Simulation summary

MoWTe4, ultrathin sheet by HSE06@PBE -> calculated bandgap energy 1.68 eV